First-principles data

* lead tin sulfide (Pb5SnS6) (P2/m), (110) surface, 10.8 Å film: MACE-MPA-0 (machine-learned potential) specific surface energy 0.26 J/m^2
* barium manganese fluoride (Cmc21), (010) surface, 15.1 Å film: PBEsol (remark: not the ground state) specific surface energy 0.32 J/m^2
* CoCuIn3 intermetallic (P3m1), (11-20) surface, 4.4 Å film: vdW-DF3-opt1 (remark: doubtful: it includes the strain energy of another functional's geometry) specific surface energy 1.02 J/m^2
* rocksalt americium phosphide, (001) surface, 16.8 Å film: LDA specific surface energy 1.04 J/m^2
* RuCoNi intermetallic (I4mm), (100) surface, 10.2 Å film: PBEsol specific surface energy 2.93 J/m^2
* bismuth selenide (R-3c), (0001) surface, 6.5 Å film: HSEsol (remark: doubtful: it includes the strain energy of another functional's geometry) specific surface energy 0.34 J/m^2
* Ba2HfOS3 (Immm), (010) surface, 12.4 Å film: r2SCAN+D3(BJ) specific surface energy 0.86 J/m^2
* magnesium lanthanum iridium germanide (MgLaIrGe2) (I-4m2), (100) surface, 8.3 Å film: optB86b-vdW (remark: doubtful: it includes the strain energy of another functional's geometry) specific surface energy 1.39 J/m^2
* Pt2Ni intermetallic (I4/mmm), (001) surface, 11.0 Å film: PBEsol specific surface energy 2.05 J/m^2
* La2O5Te2Zr2 (I4/mmm), (101) surface, 4.1 Å film: r2SCAN+D3(BJ)-ATM specific surface energy 0.84 J/m^2
* MnSnSb2O8 (Cmmm), (010) surface, 6.8 Å film: PBEsol (remark: not the ground state) specific surface energy 0.53 J/m^2
* HfFe4Ge2 (P42/mnm), (100) surface, 3.5 Å film: r²SCAN specific surface energy 1.85 J/m^2
* Pt6AuCu5 (Immm), (001) surface, 11.6 Å film: HSE06 (remark: doubtful: it includes the strain energy of another functional's geometry) specific surface energy 1.84 J/m^2
* rubidium strontium tin telluride (Rb2SrSnTe4) (I-42m), (100) surface, 13.0 Å film: PBEsol specific surface energy 0.20 J/m^2
* gallium niobate (I41md), (110) surface, 7.0 Å film: r2SCAN+rVV10 specific surface energy 1.24 J/m^2
* Hf2AgCu intermetallic (P4mm), (110) surface, 14.1 Å film: r2SCAN+SOC (remark: doubtful: it includes the strain energy of another functional's geometry) specific surface energy 1.86 J/m^2